First-principles data

| Formula | Symmetry | System | Functional | WF [eV] | measured |
|---|---|---|---|---|---|
| AuPdSn2 | - | slab cut parallel to the (11-20) plane, around 8 angstroms thick, outermost tin swapped out for indium | DFT (PBE) | 4.17 | - |
| Sr2AuC | Cmcm | (001) surface, 12.5 Å film | DFT (PBE) | 2.90 | - |
| CaCu2Si2 | I4/mmm | (100) face, 8.1 Å thin film | DFT (PBE) | 4.10 | - |
| TiRuO4 | Cmmm | (010) face, 6.7 Å thin film | DFT (PBE) | 5.77 | - |
| ordered Hf0.5Zr0.5TiN | Cmmm | (100) face, 10.4 Å thin film | optB88-vdW | 3.67 | - |
| Co2HfSi2 | I4/mmm | (100) face, 7.4 Å thin film | RPBE | 4.44 | - |
| rhombohedral vanadium trioxide | - | (0001) face, 9.6 Å thin film | WC | 2.85 | V2O3 (R-3c): work function 4.9 eV (photoemission spectroscopy) |
| NbNi2Al | Fm-3m | (110) face, 6.3 Å thin film | DFT (PBEsol) | 4.36 | - |
| ZrNbC2 | R-3m | (11-20) face, 4.9 Å thin film | DFT (PBE) | 3.66 | - |
| CoNiGeSi | Pmc21 | (010) surface, 11.8 Å film | DFT (r2SCAN) | 4.29 | - |
| cubic tantalum monocarbide | - | (110) face, 9.4 Å thin film | DFT (LDA) | 4.05 | TaC (Fm-3m): work function 3.8 eV |
| ZrGeSi | F222 | (110) face, 8.9 Å thin film | DFT (PBE) | 3.94 | - |
| LaNi2Ge2 | I4/mmm | (100) surface, 8.3 Å film | DFT (PBEsol) | 3.96 | - |
| MnCo2Au | Pmm2 | (110) face, 4.3 Å thin film | DFT (PBE) | 4.64 | - |
| DyFe2Ge2 | I4/mmm | (100) face, 4.0 Å thin film | DFT (PBE) | 4.12 | - |
| titanium monosilicide | - | slab cut parallel to the (010) plane, around 13 angstroms thick, outermost titanium swapped out for tantalum | PW91 | 3.93 | - |